Calculated properties

compound; space group; case; method; result
rhombohedral F3 Na3 O3 W1; #146; -; PET-OMat-S+D3(BJ) (machine-learned potential); min. optical phonon freq. at Γ (imag. as negative) 126.7 cm⁻¹
rhombohedral F3 Li3 Mo1 O3; #146; at 4.5 GPa; DFT (PBEsol); "min. optical phonon freq. at Γ (imag. as negative) 172.4 cm⁻¹; mean clamped-ion dielectric constant 3.105; direction-averaged n(0) 1.762; Δn (ne − no) -0.146"
rhombohedral Ag1 Ca1 Cl1 Se1; #166; -; DFT-LDA; min. optical phonon freq. at Γ (imag. as negative) 52.22 cm⁻¹
hexagonal Co1 Mo3 Rh2; #187; at 8 GPa; DFT (PBEsol); min. optical phonon freq. at Γ (imag. as negative) 77.51 cm⁻¹